Calculated properties

| Compound | System | Theory | Remark | Result |
|---|---|---|---|---|
| decomposition of adsorbed BHN(C(CH$_3$)(NCH$_3$))(CH$_3$) to adsorbed BN(C(CH$_3$)(NCH$_3$))(CH$_3$) and adsorbed H over Ir(111) | - | harmonic transition-state theory on RPBE//rev-vdW-DF2 | - | log10(k$_1$/s⁻¹), forward step, T = 200 °C 13.0; log10(k$_1$/s⁻¹), forward step, T = 300 °C 13.1; log10(k$_1$/s⁻¹), forward step, T = 400 °C 13.1; log₁₀(k_−1/s⁻¹), reverse step, per site with θ = 1 for each reacting adsorbate, T = 300 °C 2.1 |
| reaction MoHCp(CO)3* + O* → MoHCp(CO)2* + CO2* on Mo(110) | - | harmonic transition-state theory on r2SCAN+rVV10//rev-vdW-DF2 | the same calculation in rev-vdW-DF2 missed its lab check on barriers; only an estimate, as no saddle converged | base-10 logarithm of the per-site forward rate constant in s⁻¹ at 200 °C and unit coverages -5.6; base-10 logarithm of the per-site forward rate constant in s⁻¹ at 300 °C and unit coverages -2.3; base-10 logarithm of the per-site forward rate constant in s⁻¹ at 400 °C and unit coverages 0.1; log₁₀(k_−1/s⁻¹), reverse step, per site with θ = 1 for each reacting adsorbate, T = 300 °C 5.3 |
| RuCl₂(CO)₂(a) → RuCl₂(CO)(a) + CO(a) on chlorine-precovered ruthenium (0001) at 5.9 Cl nm⁻² | A = 1.02 nm² | harmonic transition-state theory on optB88-vdW//rev-vdW-DF2 | the same calculation in rev-vdW-DF2 missed its lab check on clean surfaces' barriers; the barrier may be too high, as the path starts above the reactants' lowest state; the saddle has no imaginary mode on a rigid slab; the barrier may be too low, as DFT didn't follow the whole path; an earlier saddle may be higher | log10(k$_1$/s⁻¹), forward step, T = 200 °C -0.1; log10(k$_1$/s⁻¹), forward step, T = 300 °C 2.1; log10(k$_1$/s⁻¹), forward step, T = 400 °C 3.6 |
| scission of surface-bound CCHCHC(C)CHC into surface-bound CCHCHCC and CHC on Rh(211) | - | harmonic transition-state theory on RPBE//rev-vdW-DF2 | - | log10(k$_1$/s⁻¹), forward step, T = 200 °C 1.3; log10(k$_1$/s⁻¹), forward step, T = 300 °C 3.4; log10(k$_1$/s⁻¹), forward step, T = 400 °C 4.9; log₁₀(k_−1/s⁻¹), reverse step, per site with θ = 1 for each reacting adsorbate, T = 300 °C -1.6 |
| reaction Ti(C6H6)2* → Ti(cyclo[CCHCHCHCHCH])(C6H6)* + H* on Al-terminated γ-TiAl(110) | - | harmonic transition-state theory on RPBE//rev-vdW-DF2 | may include the slab's own magnetism; the barrier may be too low, as DFT didn't follow the whole path; the reactant is unbound in this method, so this means little | log10(k$_1$/s⁻¹), forward step, T = 200 °C 4.3; log10(k$_1$/s⁻¹), forward step, T = 300 °C 5.7; log10(k$_1$/s⁻¹), forward step, T = 400 °C 6.6 |
| elementary step CH₂C(CH)N* → CH₂C(C)N* + H* on Si-terminated MoSi₂(101̄1) (hexagonal phase) | - | harmonic transition-state theory on RPBE//rev-vdW-DF2 | the surface itself rearranges; the barrier may be far too high, as the path may not begin at the reactant's lowest pose | log10(k$_1$/s⁻¹), forward step, T = 200 °C 3.8; log10(k$_1$/s⁻¹), forward step, T = 300 °C 5.4; log10(k$_1$/s⁻¹), forward step, T = 400 °C 6.6; log₁₀(k_−1/s⁻¹), reverse step, per site with θ = 1 for each reacting adsorbate, T = 300 °C 7.7 |
| reaction cyclo[CH(SiH2)CHCHCHCH]* → (Cp)* + SiH2* on Ni/Si-terminated NiSi(010) (axes b < a < c) | - | harmonic transition-state theory on optB88-vdW//rev-vdW-DF2 | the same calculation in rev-vdW-DF2 missed its lab check on barriers | log10(k$_1$/s⁻¹), forward step, T = 200 °C 6.0; log10(k$_1$/s⁻¹), forward step, T = 300 °C 7.3; log10(k$_1$/s⁻¹), forward step, T = 400 °C 8.2; log₁₀(k_−1/s⁻¹), reverse step, per site with θ = 1 for each reacting adsorbate, T = 300 °C 4.7 |
| the reaction Co(CH3NC(CH3)NCH2)(Me-amd)* → Co(Me-amd)* + CH3NC(CH3)NCH2* on Co/Si-terminated CoSi(100) | Me-amd: N,N'-dimethylacetamidinate | harmonic transition-state theory on RPBE//rev-vdW-DF2 | no saddle, and the path may rise further | log10(k$_1$/s⁻¹), forward step, T = 200 °C 10.6; log10(k$_1$/s⁻¹), forward step, T = 300 °C 11.0; log10(k$_1$/s⁻¹), forward step, T = 400 °C 11.2; log₁₀(k_−1/s⁻¹), reverse step, per site with θ = 1 for each reacting adsorbate, T = 300 °C 7.4 |
| MoH$_2$_ads + H_ads → MoH_ads + H$_2$_ads on Mo$_2$N(001) (β phase, Mo/N-terminated) | - | harmonic transition-state theory on RPBE//rev-vdW-DF2 | - | base-10 logarithm of the per-site forward rate constant in s⁻¹ at 200 °C and unit coverages 3.2; base-10 logarithm of the per-site forward rate constant in s⁻¹ at 300 °C and unit coverages 5.0; base-10 logarithm of the per-site forward rate constant in s⁻¹ at 400 °C and unit coverages 6.3; log₁₀(k_−1/s⁻¹), reverse step, per site with θ = 1 for each reacting adsorbate, T = 300 °C 12.8 |
| reaction Co(iPr-amd)* → Co* + iPr-amd* on Si-terminated CoSi2(111) | iPr-amd: N,N'-diisopropylacetamidinate | harmonic transition-state theory on rev-vdW-DF2 | this method missed its lab check on barriers; the saddle has no imaginary mode on a rigid slab | log10(k$_1$/s⁻¹), forward step, T = 200 °C 0.8; log10(k$_1$/s⁻¹), forward step, T = 300 °C 2.8; log10(k$_1$/s⁻¹), forward step, T = 400 °C 4.2; log₁₀(k_−1/s⁻¹), reverse step, per site with θ = 1 for each reacting adsorbate, T = 300 °C 6.5 |
| reaction Al(CH$_3$)$_3$F* + IrF$_5$* → Al(CH$_3$)$_2$F* + Ir(CH$_3$)F$_5$* on the Al/Ir-terminated IrAl(110) surface | - | harmonic transition-state theory on r2SCAN+rVV10//rev-vdW-DF2 | the same calculation in rev-vdW-DF2 missed its lab check on barriers; probably too high; only an estimate, as no saddle converged | base-10 logarithm of the per-site forward rate constant in s⁻¹ at 200 °C and unit coverages -2.3; base-10 logarithm of the per-site forward rate constant in s⁻¹ at 300 °C and unit coverages 0.6; base-10 logarithm of the per-site forward rate constant in s⁻¹ at 400 °C and unit coverages 2.7; log₁₀(k_−1/s⁻¹), reverse step, per site with θ = 1 for each reacting adsorbate, T = 300 °C 5.3 |
| surface reaction CH$_3$CH$_2$CHC_ads → CH$_3$CHCHC_ads + H_ads on single-crystal W(110) | - | harmonic transition-state theory on rev-vdW-DF2 | this method missed its lab check on barriers | log10(k$_1$/s⁻¹), forward step, T = 200 °C 10.6; log10(k$_1$/s⁻¹), forward step, T = 300 °C 11.0; log10(k$_1$/s⁻¹), forward step, T = 400 °C 11.4; log₁₀(k_−1/s⁻¹), reverse step, per site with θ = 1 for each reacting adsorbate, T = 300 °C 5.5 |
| dissociation of adsorbed HCO into CH* and O* on Si-terminated t-WSi$_2$(112) (tetragonal) | - | harmonic transition-state theory on RPBE//rev-vdW-DF2 | - | log10(k$_1$/s⁻¹), forward step, T = 200 °C 5.7; log10(k$_1$/s⁻¹), forward step, T = 300 °C 7.1; log10(k$_1$/s⁻¹), forward step, T = 400 °C 8.0 |
| the reaction cyclo[CH2CH2CH2CH2CH2]* → cyclo[CH2CH2CH2CH2CH]* + H* on Ni-terminated δ-Ni2Si(100) (axes b < a < c) | - | harmonic transition-state theory on rev-vdW-DF2 | this method missed its lab check on barriers | log10(k$_1$/s⁻¹), forward step, T = 200 °C 4.4; log10(k$_1$/s⁻¹), forward step, T = 300 °C 5.8; log10(k$_1$/s⁻¹), forward step, T = 400 °C 6.8; log₁₀(k_−1/s⁻¹), reverse step, per site with θ = 1 for each reacting adsorbate, T = 300 °C 7.9; log10 of the reactive sticking probability at 300 °C -4.4 |
| the reaction Ta((CH3)3CN)(N(CH3)2)3* → Ta((CH3)3CN)(CH3NCH2)(N(CH3)2)2* + H* on N-terminated ε-TaN(10-11) | - | harmonic transition-state theory on optB88-vdW//rev-vdW-DF2 | the same calculation in rev-vdW-DF2 missed its lab check on barriers | log10(k$_1$/s⁻¹), forward step, T = 200 °C 10.7; log10(k$_1$/s⁻¹), forward step, T = 300 °C 11.2; log10(k$_1$/s⁻¹), forward step, T = 400 °C 11.5; log₁₀(k_−1/s⁻¹), reverse step, per site with θ = 1 for each reacting adsorbate, T = 300 °C 1.4; log10 of the reactive sticking probability at 300 °C 0.0 |
| reaction Al(CH$_3$)$_2$Cl$_2$* + Rh(CO)$_2$* → Rh(CH$_3$)(CO)$_2$* + Al(CH$_3$)Cl$_2$* on the Al/Rh-terminated RhAl(110) surface | - | harmonic transition-state theory on r2SCAN+rVV10//rev-vdW-DF2 | the same calculation in rev-vdW-DF2 missed its lab check on barriers; the saddle is only one stage's, and another may be higher; DFT didn't follow the whole path; the saddle is mainly another motion than the bond's breaking | base-10 logarithm of the per-site forward rate constant in s⁻¹ at 200 °C and unit coverages 2.6; base-10 logarithm of the per-site forward rate constant in s⁻¹ at 300 °C and unit coverages 4.0; base-10 logarithm of the per-site forward rate constant in s⁻¹ at 400 °C and unit coverages 5.0; log₁₀(k_−1/s⁻¹), reverse step, per site with θ = 1 for each reacting adsorbate, T = 300 °C 3.1 |
| SiHCl$_3$* → SiCl$_3$* + H* on Ru/Si-terminated RuSi(110) with the CsCl structure | - | harmonic transition-state theory on r2SCAN+rVV10//rev-vdW-DF2 | the same calculation in rev-vdW-DF2 missed its lab check on barriers; the path may rise further; it probably has a faster way to split; only an estimate, as no saddle converged | log10(k$_1$/s⁻¹), forward step, T = 200 °C 11.5; log10(k$_1$/s⁻¹), forward step, T = 300 °C 11.6; log10(k$_1$/s⁻¹), forward step, T = 400 °C 11.7; log₁₀(k_−1/s⁻¹), reverse step, per site with θ = 1 for each reacting adsorbate, T = 300 °C 0.4; log10 of the reactive sticking probability at 300 °C -0.4 |
| the reaction Cu(dmap)* → Cu* + dmap* on Al-terminated θ-CuAl2(001) | dmap: 1-dimethylamino-2-propoxide | harmonic transition-state theory on optB88-vdW//rev-vdW-DF2 | the same calculation in rev-vdW-DF2 missed its lab check on barriers; the saddle has no imaginary mode on a rigid slab; the surface itself rearranges | log10(k$_1$/s⁻¹), forward step, T = 200 °C 9.0; log10(k$_1$/s⁻¹), forward step, T = 300 °C 9.6; log10(k$_1$/s⁻¹), forward step, T = 400 °C 10.1 |
| reaction Al(N(CH3)2)2(Me-amd)* → Al(N(CH3)2)2* + Me-amd* on Al-terminated RuAl(100) | Me-amd: N,N'-dimethylacetamidinate | harmonic transition-state theory on optB88-vdW//rev-vdW-DF2 | the same calculation in rev-vdW-DF2 missed its lab check on barriers; the saddle is mainly another motion than the bond's breaking | log10(k$_1$/s⁻¹), forward step, T = 200 °C 6.1; log10(k$_1$/s⁻¹), forward step, T = 300 °C 7.6; log10(k$_1$/s⁻¹), forward step, T = 400 °C 8.5; log₁₀(k_−1/s⁻¹), reverse step, per site with θ = 1 for each reacting adsorbate, T = 300 °C 3.8; log10 of the reactive sticking probability at 300 °C 0.0 |
| reaction Si$_3$H$_8$* + I* → SiH$_3$SiH$_2$SiH$_2$* + HI* on Si-terminated Mo$_3$Si(110) | - | harmonic transition-state theory on r2SCAN+rVV10//rev-vdW-DF2 | the same calculation in rev-vdW-DF2 missed its lab check on barriers | base-10 logarithm of the per-site forward rate constant in s⁻¹ at 200 °C and unit coverages 0.5; base-10 logarithm of the per-site forward rate constant in s⁻¹ at 300 °C and unit coverages 2.6; base-10 logarithm of the per-site forward rate constant in s⁻¹ at 400 °C and unit coverages 4.1 |
| reaction Al(dmap)* → Al* + dmap* on Cu(111) | dmap: 1-dimethylamino-2-propoxide | harmonic transition-state theory on RPBE//rev-vdW-DF2 | the saddle has no imaginary mode on a rigid slab; DFT didn't follow the whole path | log10(k$_1$/s⁻¹), forward step, T = 200 °C -18.7; log10(k$_1$/s⁻¹), forward step, T = 300 °C -13.3; log10(k$_1$/s⁻¹), forward step, T = 400 °C -9.5; log₁₀(k_−1/s⁻¹), reverse step, per site with θ = 1 for each reacting adsorbate, T = 300 °C 10.0 |